Simulation summary

W2C in P-31m, Au substituting for W, 1 in 18; r2SCAN; lattice constant a 5.245 Å; c-axis length 4.773 Å; average distance from the dopant site to its 3 nearest neighbors 2.332 Å; change in average atomic volume 1.258 %
Hf3Zr3NbN7 in Cm, O substituting for N (site 5 of 7), 1 in 21; PBEsol; energy of substitution -1.0 eV
Zr₅S₂ in P1̄, neutral H in an interstitial position, in the sulfur-rich limit, using a cell of 28 atoms; HSE06 (remark: doubtful: it includes the strain energy of another functional's geometry); energy of formation -0.6 eV
NaLa2RuO6 in P21/c, Rh substituting for Ru, 1 in 4; optB88-vdW (remark: not the ground state; doubtful: it includes the strain energy of another functional's geometry); energy of substitution 1.5 eV